| Compound | Symmetry | System | Method | Remark | Isotropic HFCC of ⁸⁹Y [MHz] | Anisotropic ⁸⁹Y hyperfine parameter b (A∥ = a + 2b) [MHz] |
|---|---|---|---|---|---|---|
| cubic Y2O3 | Ia-3 | N on O's site next to a vacancy of Y, charge -3, spin 1/2, on the Y site with 6 O at a mean 2.28 Å, about C1 symmetry, nucleus: Y with 1 N at 2.22 Å and 5 O at 2.27 to 2.36 Å, 2.22 Å from the atom with the most spin | HSE06 | the isotropic part lacks core polarization | 6.49 | -1.31 |